First-principles data

Calculations on Sb on Ge's site in alpha-GeTe in R3m (in the growth that favours it most, with chemical potentials relative to the elements of -0.28 eV for Sb and 0 eV for Ge) with r2SCAN+rVV10 with HSE06 band edges + a hydrogenic model with r2SCAN's band mass (remark: not checked against measurements) yield a formation energy (charge 0, Fermi level at VBM) of 1.01 eV.
With r2SCAN+rVV10 with HSE06 band edges, we obtain for a Zn dopant on an In site (ZnIn) in In3AlAs4 in P-43m, cubic (atomically ordered alloy, growth limit most favourable to defect formation, zinc and indium chemical potentials of -0.2 and -0.52 eV, respectively, measured from the elements) (remark: not checked against measurements) a formation energy (charge -1, Fermi level at VBM) of 0.74 eV and an energy of defect formation with the Fermi level at the gap centre of 0.22 eV.
With r2SCAN+rVV10 with HSE06 band edges, we obtain for B on S's site in wurtzite CdS in P63mc (in the growth that favours it most, with chemical potentials relative to the elements of -0.11 eV for B and -1.57 eV for S) (remark: not checked against measurements) a formation energy (charge +3, Fermi level at VBM) of 0.96 eV, a formation energy (charge +2, Fermi level at VBM) of 1.83 eV, a formation energy (charge +1, Fermi level at VBM) of 2.53 eV, a formation energy (charge 0, Fermi level at VBM) of 4.56 eV, a formation energy (charge -1, Fermi level at VBM) of 6.09 eV and a formation energy (charge -2, Fermi level at VBM) of 8.43 eV.
Calculations on Al at an interstitial site (Al_i) in 2H-tungsten(IV) selenide (optimal growth conditions for doping, Al at -1.1 eV on a chemical-potential scale where the pure element is 0) with r2SCAN+rVV10 with HSE06 band edges + a hydrogenic model with r2SCAN's band mass (remark: a lower state may be missing; not checked against measurements) yield a formation energy (charge 0, Fermi level at VBM) of 4.17 eV.
Calculations on Ru at an interstitial site (Ru_i) in ferroelectric lithium metaniobate (atoms exchanged with reservoirs of the pure elements) with DFT-HSE06 (remark: a lower state may be missing; an unsure finite-size correction; a hybrid suits this metal reservoir poorly; not checked against measurements) yield a formation energy (charge +6, Fermi level at VBM) of -12.57 eV.
With r2SCAN with HSE06 band edges, we obtain for Sb on Pb's site in Pb2ZrTiO6 in R3m (on the 3a site with 9 O neighbours at a mean 2.77 Å, in the growth that favours it most, with chemical potentials relative to the elements of -0.06 eV for Sb and -0.06 eV for Pb) (remark: not checked against measurements) a formation energy (charge +3, Fermi level at VBM) of -2.90 eV, a formation energy (charge +2, Fermi level at VBM) of -1.92 eV, a formation energy (charge +1, Fermi level at VBM) of -1.60 eV and an energy of defect formation with the Fermi level at the gap centre of 0.34 eV.
With r2SCAN with HSE06 band edges, we obtain for Cl at an interstitial site (Cl_i) in rutile magnesium difluoride (optimal growth conditions for doping, Cl at -1.2 eV on a chemical-potential scale where the pure element is 0) (remark: a lower state may be missing; not checked against measurements) a formation energy (charge +1, Fermi level at VBM) of 2.62 eV, a formation energy (charge 0, Fermi level at VBM) of 5.90 eV, a formation energy (charge -1, Fermi level at VBM) of 9.15 eV and an energy of defect formation with the Fermi level at the gap centre of 4.42 eV.
Calculations on Ti at an interstitial site (Ti_i) in GeSi3 in P-4m2, tetragonal (ordered alloy, under the most favorable growth conditions for the defect, Δμ_Ti = -1.66 eV relative to the elemental phase) with r2SCAN with HSE06 band edges (remark: a lower state may be missing; not checked against measurements) yield a formation energy (charge +2, Fermi level at VBM) of 2.16 eV, a formation energy (charge +1, Fermi level at VBM) of 2.29 eV, a formation energy (charge -1, Fermi level at VBM) of 4.35 eV, a formation energy (charge -2, Fermi level at VBM) of 5.81 eV and an energy of defect formation with the Fermi level at the gap centre of 2.75 eV.
Calculations on an Y dopant on an As site (YAs) in As2Se3 (diarsenic triselenide) in C2/m, monoclinic (Wyckoff 4i, first shell of 6 Se, mean neighbour distance 2.68 Å, at the chemical-potential limit most favourable to the defect (Y: -5.19 eV, As: 0 eV, zero = pure element)) with r2SCAN+rVV10 with HSE06 band edges (remark: not checked against measurements) yield a formation energy (charge +2, Fermi level at VBM) of 0.97 eV, a formation energy (charge 0, Fermi level at VBM) of 0.40 eV and an energy of defect formation with the Fermi level at the gap centre of 0.40 eV.
Calculations on a P dopant on an O site (PO) in m-hafnium(IV) oxide (4e Wyckoff site, 3 Hf + 1 O neighbours, mean distance 2.19 Å, most favourable growth conditions, Δμ_P = -0.16 eV and Δμ_O = -4.35 eV relative to the elemental phases) with r2SCAN with HSE06 band edges (remark: not checked against measurements) yield a formation energy (charge +3, Fermi level at VBM) of -4.62 eV, a formation energy (charge +2, Fermi level at VBM) of -1.73 eV, a formation energy (charge +1, Fermi level at VBM) of 0.90 eV, a formation energy (charge 0, Fermi level at VBM) of 4.41 eV, a formation energy (charge -1, Fermi level at VBM) of 7.65 eV and an energy of defect formation with the Fermi level at the gap centre of 3.74 eV.
With DFT-HSE06, we obtain for Cl on C's site in C in Fd-3m (with the pure elements as reservoirs) (remark: not checked against measurements) a formation energy (charge -2, Fermi level at VBM) of 24.35 eV.
Calculations on P at an interstitial site (P_i) in zincite (zinc monoxide) (optimal growth conditions for doping, P at -0.73 eV on a chemical-potential scale where the pure element is 0) with r2SCAN with HSE06 band edges (remark: a lower state may be missing; an unsure finite-size correction; not checked against measurements) yield a formation energy (charge +3, Fermi level at VBM) of -1.96 eV.
With r2SCAN with HSE06 band edges, we obtain for a Ba dopant on a Ga site (BaGa) in zincblende gallium monoarsenide in F-43m, cubic (dopant-favourable growth limit, (Δμ_Ba, Δμ_Ga) = (-2.46, -0.66) eV with respect to the elements) (remark: not converged with the cell's size; not checked against measurements) a formation energy (charge +1, Fermi level at VBM) of 3.25 eV, a formation energy (charge 0, Fermi level at VBM) of 3.49 eV, a formation energy (charge -1, Fermi level at VBM) of 4.13 eV and an energy of defect formation with the Fermi level at the gap centre of 3.45 eV.
With r2SCAN with HSE06 band edges, we obtain for Zn at an interstitial site (Zn_i) in hexagonal lanthanum sesquioxide (optimal growth conditions for doping, Zn at 0 eV on a chemical-potential scale where the pure element is 0) (remark: a lower state may be missing; not checked against measurements) a formation energy (charge +2, Fermi level at VBM) of -2.95 eV, a formation energy (charge +1, Fermi level at VBM) of 0.68 eV, a formation energy (charge 0, Fermi level at VBM) of 4.13 eV, a formation energy (charge -1, Fermi level at VBM) of 9.06 eV, a formation energy (charge -3, Fermi level at VBM) of 18.15 eV and a formation energy (charge -4, Fermi level at VBM) of 23.41 eV.
Calculations on interstitial Cr in zinc-blende InAs in F-43m (in the growth that favours it most, with chemical potentials relative to the elements of -0.08 eV for Cr) with r2SCAN+rVV10 with HSE06 band edges (remark: a lower state may be missing; not checked against measurements) yield a formation energy (charge +2, Fermi level at VBM) of 0.74 eV, a formation energy (charge +1, Fermi level at VBM) of 0.80 eV and an energy of defect formation with the Fermi level at the gap centre of 1.01 eV.
Calculations on a Li dopant on a Si site (LiSi) in beta-trisilicon tetranitride (atoms exchanged with reservoirs of the pure elements) with DFT-HSE06 (remark: not checked against measurements) yield a formation energy (charge -3, Fermi level at VBM) of 12.50 eV.
Calculations on P at an interstitial site (P_i) in rhombohedral diantimony tritelluride in R-3m, rhombohedral (optimal growth conditions for doping, P at 0 eV on a chemical-potential scale where the pure element is 0) with r2SCAN+rVV10 with HSE06 band edges (remark: an unsure finite-size correction; a lower state may be missing; not checked against measurements) yield a formation energy (charge +1, Fermi level at VBM) of 1.99 eV, a formation energy (charge -1, Fermi level at VBM) of 1.96 eV, a formation energy (charge -3, Fermi level at VBM) of 3.22 eV and an energy of defect formation with the Fermi level at the gap centre of 1.75 eV.
With r2SCAN with HSE06 band edges, we obtain for a Zr dopant on a Ti site (ZrTi) in tetragonal barium metatitanate in P4mm, tetragonal (dopant-favourable growth limit, (Δμ_Zr, Δμ_Ti) = (-1.24, -0.29) eV with respect to the elements) (remark: the perfect host is probably unstable at 0 K; not checked against measurements) a formation energy (charge 0, Fermi level at VBM) of 0.16 eV and an energy of defect formation with the Fermi level at the gap centre of 0.16 eV.
With r2SCAN with HSE06 band edges, we obtain for a Sn dopant on a Ca site (SnCa) in fluorite calcium difluoride (dopant-favourable growth limit, (Δμ_Sn, Δμ_Ca) = (0, -5.46) eV with respect to the elements) (remark: an unsure finite-size correction; not checked against measurements) a formation energy (charge -3, Fermi level at VBM) of 25.53 eV and a formation energy (charge -4, Fermi level at VBM) of 34.60 eV.
With DFT-HSE06, we obtain for a B dopant on a N site (BN) in InAl7N8 in Cm, monoclinic (atomically ordered alloy, substitution at the 2a Wyckoff site, 4 neighbouring Al atoms, average site–Al distance 1.94 Å, atoms exchanged with the pure elements) (remark: not checked against measurements) a formation energy (charge -2, Fermi level at VBM) of 12.44 eV.
With r2SCAN with HSE06 band edges, we obtain for Sn on Sc's site in cubic Sc2O3 in Ia-3 (on the 8a site with 6 O neighbours at a mean 2.12 Å, in the growth that favours it most, with chemical potentials relative to the elements of 0 eV for Sn and -5.45 eV for Sc) (remark: not checked against measurements) a formation energy (charge +1, Fermi level at VBM) of -3.02 eV, a formation energy (charge 0, Fermi level at VBM) of 1.72 eV, a formation energy (charge -1, Fermi level at VBM) of 5.66 eV and an energy of defect formation with the Fermi level at the gap centre of -0.17 eV.
Calculations on a Ru dopant on an Al site (RuAl) in ScAl7N8 in Cm, monoclinic (chemically ordered alloy, host site 2a with 4-fold N coordination, d_avg = 1.91 Å, in the growth limit that most favors the defect, μ_Ru = 0 eV and μ_Al = -2.23 eV vs. the elements) with r2SCAN with HSE06 band edges (remark: the host itself is unstable; the chemical potentials are unsure; not checked against measurements) yield a formation energy (charge +2, Fermi level at VBM) of -0.18 eV, a formation energy (charge +1, Fermi level at VBM) of 1.18 eV, a formation energy (charge 0, Fermi level at VBM) of 3.92 eV, a formation energy (charge -1, Fermi level at VBM) of 7.49 eV, a formation energy (charge -2, Fermi level at VBM) of 11.45 eV and an energy of defect formation with the Fermi level at the gap centre of 3.85 eV.
Calculations on As at an interstitial site (As_i) in α-quartz germanium(IV) oxide (atoms exchanged with reservoirs of the pure elements) with DFT-HSE06 (remark: a lower state may be missing; an unsure finite-size correction; not checked against measurements) yield a formation energy (charge +5, Fermi level at VBM) of -6.56 eV.
Calculations on Ru at an interstitial site (Ru_i) in ZrO2 (zirconium(IV) oxide) in P4_2/nmc, tetragonal (optimal growth conditions for doping, Ru at 0 eV on a chemical-potential scale where the pure element is 0) with r2SCAN with HSE06 band edges (remark: a lower state may be missing; an unsure finite-size correction; not checked against measurements) yield a formation energy (charge +6, Fermi level at VBM) of -9.20 eV and a formation energy (charge +4, Fermi level at VBM) of -6.48 eV.
Calculations on an Al dopant on a Ga site (AlGa) in zincblende gallium monophosphide (dopant-favourable growth limit, (Δμ_Al, Δμ_Ga) = (-0.44, 0) eV with respect to the elements) with r2SCAN with HSE06 band edges (remark: not checked against measurements) yield a formation energy (charge 0, Fermi level at VBM) of 0.02 eV and an energy of defect formation with the Fermi level at the gap centre of 0.02 eV.
Calculations on Ti at an interstitial site (Ti_i) in Si2ON2 (disilicon dinitride oxide) in Cmc2_1, orthorhombic (optimal growth conditions for doping, Ti at -1.62 eV on a chemical-potential scale where the pure element is 0) with r2SCAN with HSE06 band edges (remark: a lower state may be missing; an unsure finite-size correction; not checked against measurements) yield a formation energy (charge +3, Fermi level at VBM) of -3.64 eV, a formation energy (charge +2, Fermi level at VBM) of -2.65 eV, a formation energy (charge -3, Fermi level at VBM) of 22.25 eV, a formation energy (charge -4, Fermi level at VBM) of 29.33 eV and an energy of defect formation with the Fermi level at the gap centre of 3.97 eV.
Calculations on a Si dopant on a N site (SiN) in h-boron nitride (dopant-favourable growth limit, (Δμ_Si, Δμ_N) = (0, -2.75) eV with respect to the elements) with r2SCAN+rVV10 with HSE06 band edges (remark: not converged with the cell's size; not checked against measurements) yield a formation energy (charge +1, Fermi level at VBM) of 4.47 eV, a formation energy (charge -1, Fermi level at VBM) of 9.48 eV and a formation energy (charge -2, Fermi level at VBM) of 15.04 eV.
Calculations on Li on Ti's site in anatase TiO2 in I41/amd (in the growth that favours it most, with chemical potentials relative to the elements of -3.08 eV for Li and -7.8 eV for Ti) with r2SCAN with HSE06 band edges (remark: not checked against measurements) yield a formation energy (charge +2, Fermi level at VBM) of 2.57 eV, a formation energy (charge +1, Fermi level at VBM) of 3.32 eV, a formation energy (charge 0, Fermi level at VBM) of 4.48 eV, a formation energy (charge -3, Fermi level at VBM) of 8.42 eV and an energy of defect formation with the Fermi level at the gap centre of 2.97 eV.
With r2SCAN with HSE06 band edges, we obtain for interstitial Pt in 4H-SiC in P63mc (in the growth that favours it most, with chemical potentials relative to the elements of -0.86 eV for Pt) (remark: a lower state may be missing; not checked against measurements) a formation energy (charge +2, Fermi level at VBM) of 7.29 eV, a formation energy (charge +1, Fermi level at VBM) of 8.11 eV and a formation energy (charge 0, Fermi level at VBM) of 9.26 eV.
With r2SCAN with HSE06 band edges, we obtain for Li at an interstitial site (Li_i) in orthorhombic tritantalum pentanitride (μ_Li − μ_Li(elemental) = -1.85 eV) (remark: a lower state may be missing; not checked against measurements) a formation energy (charge +1, Fermi level at VBM) of -1.33 eV and an energy of defect formation with the Fermi level at the gap centre of -0.20 eV.
Calculations on a Mo dopant on a B site (MoB) in Al7BN8 in Cm, monoclinic (atomically ordered alloy, growth limit most favourable to defect formation, molybdenum and boron chemical potentials of 0 and -1.66 eV, respectively, measured from the elements) with r2SCAN with HSE06 band edges (remark: the host itself is unstable; the chemical potentials are unsure; not checked against measurements) yield a formation energy (charge +2, Fermi level at VBM) of -4.29 eV, a formation energy (charge +1, Fermi level at VBM) of -2.74 eV, a formation energy (charge 0, Fermi level at VBM) of 0.71 eV, a formation energy (charge -1, Fermi level at VBM) of 4.63 eV, a formation energy (charge -2, Fermi level at VBM) of 9.88 eV and a formation energy (charge -3, Fermi level at VBM) of 15.25 eV.
With r2SCAN with HSE06 band edges + a polaron self-interaction correction, we obtain for an Y dopant on a Zr site (YZr) in HfZrO4 (hafnium zirconate) in P2_1, monoclinic (atomically ordered alloy, growth limit most favourable to defect formation, yttrium and zirconium chemical potentials of -8.3 and -9.04 eV, respectively, measured from the elements) (remark: not checked against measurements) a formation energy (charge 0, Fermi level at VBM) of 1.84 eV.